## ScCu2Au (space group I4/mmm)
DFT (r2SCAN) results
mean Bader basin volume (Sc): 10.1 Å³
mean Bader basin volume (Cu): 14.2 Å³
mean Bader basin volume (Au): 21.9 Å³

## Mg2Ag6Zn3 (space group C2/m)
DFT (r2SCAN) results
mean Bader basin volume (Mg): 6.2 Å³
mean Bader basin volume (Ag): 21.3 Å³
mean Bader basin volume (Zn): 15.3 Å³

## Nb6Mo3Rh (space group P2_1/m, No. 11)
DFT (r2SCAN) results
mean Bader basin volume (Nb): 15.5 Å³
mean Bader basin volume (Mo): 18.4 Å³
mean Bader basin volume (Rh): 19.9 Å³

## Zr2Ni5Rh (space group Pbam)
DFT (r2SCAN) results
mean Bader basin volume (Zr): 12.0 Å³
mean Bader basin volume (Ni): 13.0 Å³
mean Bader basin volume (Rh): 16.9 Å³

## Rb2PtF4 (space group P4/mmm)
DFT (r2SCAN) results
mean Bader basin volume (Rb): 24.7 Å³
mean Bader basin volume (Pt): 20.9 Å³
mean Bader basin volume (F): 15.5 Å³

## ZnPtIrO6 (space group P-31c, No. 163)
DFT (r2SCAN) results
mean Bader basin volume (Zn): 9.2 Å³
mean Bader basin volume (Pt): 12.2 Å³
mean Bader basin volume (Ir): 10.8 Å³
mean Bader basin volume (O): 11.2 Å³

## Mg5PdGa4 (space group P4/mmm, No. 123)
DFT (r2SCAN) results
mean Bader basin volume (Mg): 6.3 Å³
mean Bader basin volume (Pd): 28.2 Å³
mean Bader basin volume (Ga): 30.0 Å³

## Cd2Re2O7 (space group Fd-3m)
DFT (r2SCAN) results
mean Bader basin volume (Cd): 14.8 Å³
mean Bader basin volume (Re): 10.1 Å³
mean Bader basin volume (O): 12.0 Å³

## CaY2S4 (space group Pnma, No. 62)
DFT (r2SCAN) results
mean Bader basin volume (Ca): 14.2 Å³
mean Bader basin volume (Y): 14.4 Å³
mean Bader basin volume (S): 30.8 Å³

## Fe2Pd5Au5 (space group C2/m, No. 12)
DFT (r2SCAN) results
mean Bader basin volume (Fe): 10.8 Å³
mean Bader basin volume (Pd): 15.5 Å³
mean Bader basin volume (Au): 17.7 Å³

## InAlO3 (space group P63/mmc)
DFT (r2SCAN) results
mean Bader basin volume (In): 11.0 Å³
mean Bader basin volume (Al): 3.5 Å³
mean Bader basin volume (O): 13.3 Å³

## Ta3Nb4Ru (space group P4/mmm)
DFT (r2SCAN) results
mean Bader basin volume (Ta): 18.3 Å³
mean Bader basin volume (Nb): 16.2 Å³
mean Bader basin volume (Ru): 19.6 Å³